First-principles data

When KPbBr3 (R-3c) is calculated with DFT-HSE06, the theoretical band gap is 3.02 eV. When rhombohedral MoPt2Al4 (R-3m) (using the CrPt2Al4 cell parameters) is calculated with DFT-r2SCAN, the elastic constant C33 is 296.4 GPa, the elastic constant C44 is 73.40 GPa, the Poisson's ratio (Hill average) is 0.314, the longitudinal speed of sound in a polycrystal is 5.607 km/s, the transverse speed of sound in a polycrystal is 2.920 km/s and the elastic Debye temperature is 391.8 K. We ran DFT-r2SCAN on rhombohedral CdGa4Bi4Se (R3m) (under 4 GPa pressure) and found that its lattice constant a is 4.358 Å, its lattice constant c is 53.17 Å, its density is 7.441 g/cm³, its mean distance to the nearest neighbour is 2.620 Å, its shortest distance from Se to its first shell of neighbours is 2.417 Å and its longest distance from Se to its first shell of neighbours is 2.668 Å. We ran DFT-PBEsol on tetragonal Hf2RuNiBi2 (I-42d) and found that its hole mass (harmonic mean over directions) is 0.362 m_e, its shear modulus (Hill average) is 60.51 GPa, its Young's modulus (Hill average) is 157.6 GPa, its elastic constant C11 is 224.0 GPa and its elastic constant C12 is 87.70 GPa. When rhombohedral LaH2I (R-3m) is calculated with PBEsol+D3(BJ), the hole mass (harmonic mean over directions) is 0.670 m_e, the shear modulus (Hill average) is 26.71 GPa, the Young's modulus (Hill average) is 65.90 GPa, the elastic constant C11 is 108.9 GPa and the elastic constant C12 is 29.96 GPa. When trigonal indium sesquitelluride (In2Te3) (P3m1) is calculated with r2SCAN+rVV10, the density of states within about 0.2 eV of the Fermi level is 0.307 states/eV per atom and the energy relative to the F-43m structure is 207.9 meV/atom. We ran EAM (force field) on orthorhombic MoPtAu (Cmmm) and found that its bulk modulus is 156 GPa. When monoclinic CoPtV2Si4 (Pm) is calculated with DFT-PBEsol, the magnetic moment is 0.03 μB per atom.